Q: What does DD-PBE0 on HSE06 geometries give for a Sr(Hf)-V(O) pair in o-HfO2 (#29) (charge +1, spin 1/2, on the O site with 3 Hf at a mean 2.10 Å, about C1 symmetry, nucleus: Hf with 7 O at 2.05 to 2.26 Å, 2.08 Å from the atom with the most spin) (remark: this charge is never the stable one; the electron may be partly the host's own)?
A: The Voronoi spin population of the atom is -0.013 electrons.